Simulation summary

Fe2CoPt6Ni3 [C2/m]
functional: optB88-vdW
remark: doubtful: it includes the strain energy of another functional's geometry
energy relative to the composition-weighted average of FePt₂Ni and CoPt₂Ni in their P4/mmm forms: 4.544 meV/atom